Computed values

formula & space group & case & method & remark & result & expt. \\
\hline
SnAgSc & P-62m & substitutional Pb impurity at the Ag site, dopant: Pb, 16.7% & DFT-LDA & - & density of states within about 0.4 eV of the Fermi level 0.583 states/eV per atom & - \\
NbTaHfC3 (010) surface & Imm2 & 4.5 Å thick film & GGA-PBE & - & calculated band gap 0.00 eV & - \\
NiPtGeSi & Pmc2_1 & - & GGA-PBEsol & - & formation energy -0.55 eV per atom & - \\
CdI2-type HfSe2 & - & free-standing 2D crystal, 2-layer & HSE06@PBE & - & ionization energy 5.90 eV & - \\
ordered Sn0.25Si0.75 & P-6m2 & neutral Sn-site vacancy, periodic cell with 32 atoms & LAK & - & density of states within about 0.4 eV of the Fermi level 0.126 states/eV per atom & - \\
Sn2CdPb3Te3Se3 & Amm2 & - & GGA-PBEsol & - & volume 29.3 Å³ per atom & - \\
ordered In0.5Al0.5As & Ima2 & neutral Al-site vacancy (site 2 of 2), 32-atom host supercell, chemical potentials taken from the elemental phases & PBE+D3(BJ) & doubtful: it includes the strain energy of another functional's geometry & formation energy 3.65 eV & - \\
In2Ga6As6BiP & Imm2 & - & HSE06 hybrid DFT & doubtful: it includes the strain energy of another functional's geometry & energy of mixing from InGa3As3Bi and InGa3As3P in the Amm2 structure 8.270 meV/atom & - \\
ZrWS3Te & - & free-standing 2D crystal & GGA-PBEsol & - & density of states within about 0.4 eV of the Fermi level 0.559 states/eV per atom & - \\
Ga2InSc3N6 & Cm & neutral Sc-site vacancy (site 2 of 3), 24-atom host supercell, chemical potentials taken from the elemental phases & RPBE & doubtful: it includes the strain energy of another functional's geometry & formation energy 8.20 eV & - \\
PbBaSO6 (110) surface & F-43m & 8.8 Å thick film & r2SCAN meta-GGA & doubtful: it includes the strain energy of another functional's geometry & surface energy 0.55 J/m² & - \\
PdCo3Si4 & R3 & neutral Pd-on-Si antisite defect (next to 6 Co, 1 Pd and 6 Si), periodic cell with 32 atoms & GGA-PBEsol & - & mean outward shift of the defect site's first shell of neighbours 0.044 Å; largest shift of a host atom 0.204 Å & - \\
anti-ThCr2Si2-type BiLa2O2 & - & - & GGA-PBE & doubtful & density of states within about 0.2 eV of the Fermi level 0.161 states/eV per atom & - \\
AlSb & - & film with its surfaces parallel to the (11-20) planes, thickness ≈ 11 Å, P substituted for the outermost Sb & GGA-PBEsol & - & mean distance to the nearest neighbour 2.476 Å; height between the outermost atoms 8.216 Å; distance from a replaced site to the nearest atom of the rest of the film 2.332 Å & - \\
AlInO3 (10-10) surface & P6_3/mmc & 5.6 Å thick film & GGA-PBEsol & - & ionization energy 6.07 eV & - \\
ordered In0.2Ga0.8As (11-20) surface & R3m & 8.1 Å thick film & r2SCAN meta-GGA & - & electron affinity 3.91 eV & - \\
CrB-type SrSi (001) surface & - & 12.2 Å thick film & GGA-PBE & - & work function 2.85 eV & - \\
scheelite NbLaO4 & - & neutral Nb self-interstitial, 24-atom host supercell, chemical potentials taken from the elemental phases & PET-OMat-S (machine-learned potential) & - & formation energy 2.92 eV & - \\
TiSn3S7Se & - & neutral Sn vacancy (next to 5 S and 1 Se) in a sheet, 36-atom cell, from the pure elements & SCAN & doubtful: it includes the strain energy of another functional's geometry & formation energy 3.36 eV & - \\
InPd5As & P4/mmm & neutral As self-interstitial, 28-atom host supercell, chemical potentials taken from the elemental phases & GGA-PBEsol & - & formation energy 1.86 eV & - \\
CuAgCl2 (11-20) surface & P3m1 & 5.9 Å thick film & GGA-PBE & - & mean distance to the nearest neighbour 2.325 Å; distance between the film's outermost nuclei 4.486 Å; shortest distance between two atoms 2.237 Å & - \\
BiSbTe3 & R3m & free-standing 2D crystal, 1 layer thick & PBE+D3 & - & formation energy -0.11 eV per atom & - \\
PbZrHfSiO8 & I-4m2 & - & GGA-PBEsol & - & volume 12.3 Å³ per atom & - \\
Ni2Pd (001) surface & C2/c & 10.5 Å thick film & GGA-PBEsol & - & mean distance to the nearest neighbour 2.495 Å; distance between the film's outermost nuclei 8.517 Å; shortest distance between two atoms 2.473 Å & - \\
BiSb3Te6 & Cm & - & r2SCAN meta-GGA & - & density of states within about 0.4 eV of the Fermi level 0.060 states/eV per atom & - \\
AuCu3-type In3Sc (111) surface & - & 5.1 Å thick film & PW91 & doubtful: it includes the strain energy of another functional's geometry & surface energy 0.69 J/m² & - \\
ReMoS2Se2 & P2_1/m & free-standing 2D crystal, 1 layer thick & PBE+D3(BJ) & - & formation energy -0.45 eV per atom & - \\
Al5Co2 & P6_3/mmc & substitutional Zn impurity at the Al site (next to 10 Al and 3 Co), site fraction 1/20 & GGA-PBEsol & - & substitution energy 0.53 eV & - \\
Cd3SSeTe & P3m1 & substitutional Ga impurity at the Cd site (site 6 of 6), site fraction 1/18 & DFT-LDA & doubtful: it includes the strain energy of another functional's geometry & substitution energy 0.79 eV & - \\
CdInAlO4 & R3m & - & GGA-PBE & - & calculated smallest direct gap 1.066 eV & - \\
chalcopyrite AlAgTe2 & - & - & HSE06@PBE & - & calculated band gap 1.86 eV & band gap = 2.27 eV (chalcopyrite, 300 K) \\
In9MgLa2 & P-3m1 & - & GGA-PBE & - & density 6.837 g/cm³; mean distance to the nearest neighbour 3.310 Å; lattice constant a 6.693 Å; lattice constant c 8.361 Å; mean distance from La to its 12 nearest neighbours 3.393 Å; mean distance from Mg to its 12 nearest neighbours 3.324 Å & - \\